Calculated properties

hexagonal Sc2O2S (space group P6_3/mmc, No. 194) by DFT-HSE06 => theoretical VBM–CBM gap 3.16 eV
Mg2Hf3O8 (space group P4332) by DFT-r2SCAN => modulus of rigidity 53 GPa, modulus of elasticity in tension 137 GPa